Computed values

* gaseous Ti(NMe2)3(NC4H8), NC4H8: pyrrolidino: PBE0-D3(BJ) dipole moment 0.29 D, E(HOMO) -5.76 eV, calculated H-L gap 5.33 eV, zero-point energy (ZPE) 953.6 kJ/mol, S° at T = 298 K 640 J/(mol K), harmonic ν̃ of the most intense IR band 2963 cm⁻¹
* gaseous Rh(NH2)3, name: triamidorhodium: ωB97M-V without VV10//ωB97X-D3(BJ) dipole moment 0.00 D
* gaseous MoH(cyclo[CH2CHCHCHCHCHCH])(Si(OSiH3)3)(CO)2: ωB97X-D3(BJ) dipole moment 5.39 D
* isolated Y⁰–Ta⁰ atom pair, lowest-energy state found, μ > 0 for Ta(δ+) polarity: scalar-relativistic r2SCAN dipole moment at R = 0.35 Å -2.50 D, dipole moment at R = 0.4 Å 0.08 D, dipole moment at R = 0.45 Å 2.36 D, dipole moment at R = 0.5 Å -0.88 D, dipole moment at R = 0.6 Å -1.66 D, dipole moment at R = 0.7 Å -1.45 D
* gaseous AsCl2, name: arsenic dichloride: ωB97M-V without VV10//ωB97X-D3(BJ) dipole moment 1.67 D
* isolated F⁰–Na⁰ atom pair, lowest-energy state found, μ > 0 for Na(δ+) polarity: scalar-relativistic r2SCAN dipole moment at R = 0.35 Å -0.73 D, dipole moment at R = 0.4 Å -1.59 D, dipole moment at R = 0.45 Å -2.29 D, dipole moment at R = 0.5 Å -2.69 D, dipole moment at R = 0.6 Å -3.06 D, dipole moment at R = 0.7 Å -3.22 D
* gaseous CF3CHFCHF2, name: 1,1,1,2,3,3-hexafluoropropane: ωB97M-V without VV10//ωB97X-D3(BJ) dipole moment 0.22 D, mean static electronic polarizability ⟨α⟩ 6.55 Å³
* isolated F⁰–In⁰ atom pair, lowest-energy state found, μ > 0 for In(δ+) polarity: scalar-relativistic r2SCAN dipole moment at R = 1.1 Å -4.23 D, dipole moment at R = 1.2 Å -2.94 D, dipole moment at R = 1.3 Å -1.94 D, dipole moment at R = 1.4 Å -1.11 D, dipole moment at R = 1.5 Å -0.35 D, dipole moment at R = 1.6 Å 0.37 D
* gaseous Si(CH3)3(OSi(OSiH3)2(N(CH3)2)): ωB97X-D3(BJ) dipole moment 1.61 D
* isolated La⁰–Hg⁰ atom pair, lowest-energy state found, μ > 0 for Hg(δ+) polarity: scalar-relativistic r2SCAN dipole moment at R = 1.5 Å -7.20 D, dipole moment at R = 1.6 Å -7.46 D, dipole moment at R = 1.8 Å -3.94 D, dipole moment at R = 2 Å -3.33 D, dipole moment at R = 2.2 Å -2.55 D, dipole moment at R = 2.4 Å -1.55 D
* gaseous InCl2(NHtBu): PBE0-D3(BJ) dipole moment 3.68 D, E(HOMO) -7.26 eV, calculated H-L gap 5.30 eV, zero-point energy (ZPE) 367.1 kJ/mol, S° at T = 298 K 460 J/(mol K), harmonic ν̃ of the most intense IR band 1248 cm⁻¹
* gaseous Cu(OAc), from the crystal with space group P21/m, 4 formula units per primitive cell: rev-vdW-DF2 (remark: a free molecule has an imaginary mode) dipole moment 1.26 D
* gaseous SnH3(CF3): PBE0-D3(BJ) dipole moment 2.39 D, E(HOMO) -8.89 eV, calculated H-L gap 8.44 eV, zero-point energy (ZPE) 88.2 kJ/mol, S° at T = 298 K 340 J/(mol K), harmonic ν̃ of the most intense IR band 1119 cm⁻¹
* gaseous Al(OH), name: hydroxoaluminium: ωB97M-V without VV10//ωB97X-D3(BJ) dipole moment 0.77 D
* gaseous Hf(NEtMe), name: (ethylmethylamido)hafnium: ωB97M-V without VV10//ωB97X-D3(BJ) dipole moment 1.18 D
* isolated Kr⁰–Cd⁰ atom pair, lowest-energy state found, μ > 0 for Cd(δ+) polarity: scalar-relativistic r2SCAN dipole moment at R = 1.3 Å -3.97 D, dipole moment at R = 1.4 Å -4.27 D, dipole moment at R = 1.5 Å -4.50 D, dipole moment at R = 1.6 Å -4.63 D, dipole moment at R = 1.8 Å -4.59 D, dipole moment at R = 2 Å -4.22 D
* isolated O⁰–In⁰ atom pair, lowest-energy state found, μ > 0 for In(δ+) polarity: scalar-relativistic r2SCAN dipole moment at R = 1.8 Å 3.83 D
* gaseous Pd(CO)2, name: dicarbonylpalladium: ωB97M-V without VV10//ωB97X-D3(BJ) dipole moment 0.34 D
* gaseous GaC13H36N3Si2, the monomer of Ga2(hmds)2(C7H17N2)2H2 (C7H17N2 has SMILES CN(C)CC(C)(C)C[NH-]), from the crystal with space group P21/c, 2 formula units per primitive cell: rev-vdW-DF2 dipole moment 4.35 D
* isolated Ga⁰–Hg⁰ atom pair, lowest-energy state found, μ > 0 for Hg(δ+) polarity: scalar-relativistic r2SCAN dipole moment at R = 0.8 Å -1.58 D, dipole moment at R = 0.9 Å -0.55 D, dipole moment at R = 1 Å -1.24 D, dipole moment at R = 1.1 Å -0.77 D, dipole moment at R = 1.2 Å -0.52 D, dipole moment at R = 1.3 Å -0.16 D
* isolated Ar⁰–Fe⁰ atom pair, lowest-energy state found, μ > 0 for Fe(δ+) polarity: scalar-relativistic r2SCAN dipole moment at R = 1.8 Å -3.49 D, dipole moment at R = 2 Å -3.31 D, dipole moment at R = 2.2 Å -2.97 D, dipole moment at R = 2.4 Å -2.52 D, dipole moment at R = 2.6 Å -2.04 D, dipole moment at R = 2.8 Å -1.59 D
* gaseous MoF3Cl2, name: dichlorotrifluoromolybdenum: ωB97M-V without VV10//ωB97X-D3(BJ) dipole moment 0.34 D
* gaseous WCp2H2: PBE0-D3(BJ) dipole moment 1.36 D, E(HOMO) -4.78 eV, calculated H-L gap 4.49 eV, zero-point energy (ZPE) 487.9 kJ/mol, S° at T = 298 K 390 J/(mol K), harmonic ν̃ of the most intense IR band 828 cm⁻¹
* an isolated pair of neutral Rb and Au atoms, lowest electronic state found, positive if the Au end is positive: scalar-relativistic r2SCAN dipole moment at R = 0.35 Å -2.77 D, dipole moment at R = 0.4 Å -2.34 D, dipole moment at R = 0.45 Å -0.29 D, dipole moment at R = 0.5 Å -0.50 D, dipole moment at R = 0.6 Å -2.12 D, dipole moment at R = 0.7 Å -4.08 D